First-principles data

| crystal | space group | case | functional | remark | most positive stable charge [e] | lowest stable charge state [e] |
|---|---|---|---|---|---|---|
| alpha-quartz GeO$_2$ | #152 | substitutional Sn on the Ge site (SnGe) | HSE | - | 1 | 0.00 |
| 3C-SiC | F-43m | interstitial Fe | r2SCAN with HSE06 band edges | a lower state may be missing; a further charge may be stable | 2 | 0.00 |